We ran r²SCAN+rVV10 on Ni$_{2}$Ba$_{2}$Si in R-3m and found that its net magnetization is 0.19 μB per atom. When V$_{4}$CaO$_{6}$ in Cmcm is calculated with r2SCAN, the net magnetization is 0.00 μB per atom. We ran r²SCAN+U on NiCu$_{2}$SiO$_{5}$ in C2/m and found that its net magnetization is 0.00 μB per atom. We ran r2SCAN on V$_{2}$S$_{3}$ in P2$_{1}$/m and found that its net magnetization is 0.00 μB per atom. We ran r2SCAN on CrPdP in P-62m and found that its net magnetization is 1.06 μB per atom. We ran r2SCAN on TiTaO4 in Cmmm and found that its net magnetization is 0.15 μB per atom. We ran r²SCAN+rVV10 on ReTl$_{2}$KBr$_{8}$ in P2/m and found that its net magnetization is 0.17 μB per atom. We ran r2SCAN on Nb$_{3}$TiS$_{6}$ in P6$_{3}$22 and found that its net magnetization is 0.10 μB per atom. We ran r²SCAN+rVV10 on Zr$_{3}$CrSe$_{8}$ in R-3m and found that its net magnetization is 0.00 μB per atom. When rock-salt VN in Fm-3m is calculated with r2SCAN, the net magnetization is 0.00 μB per atom. We ran r2SCAN on D019 Fe$_{3}$Ge and found that its net magnetization is 1.91 μB per atom. Experimentally, it has a saturation moment per atom of 1.65 μB (ε (hexagonal)). We ran r²SCAN+U on CaFe4O6 in Cmcm and found that its net magnetization is 0.00 μB per atom. We ran r2SCAN on PtMn in P4/mmm and found that its net magnetization is 0.00 μB per atom. When Ti$_{3}$LaBa$_{2}$O$_{9}$ in Cmmm is calculated with r²SCAN+U, the net magnetization is 0.07 μB per atom. When Co$_{4}$B$_{6}$O$_{13}$ in I-43m is calculated with r²SCAN+U, the net magnetization is 0.00 μB per atom. We ran r2SCAN on Co$_{3}$Gd in R-3m and found that its net magnetization is 0.79 μB per atom. Measurements on it find a saturation moment per atom of 0.55 μB.